{"formula": "Ti2Co3Al intermetallic", "sg": "P4/mmm", "case": "(001)-plane biaxial strain: -2.25%, cell clamped out of plane", "xc": "TM", "density of states within about 0.2 eV of the Fermi level [states/eV per atom]": 0.490, "spin polarisation near the Fermi level [%]": 67.04, "largest spin moment on one atom [μB]": 0.998}
{"formula": "lead magnesium zinc telluride (Pb2MgZnTe4)", "sg": "Pm", "xc": "GGA-PBEsol", "calculated band gap [eV]": 0.77}